Formula  Symmetry  Theory  Remark  CdSnAsSb–CdPbAsSb mixing energy (R3m endmembers as reference) [meV per atom]
Cd3SnPb2As3Sb3  Cm  vdW-DF3-opt1  doubtful: it includes the strain energy of another functional's geometry  -0.709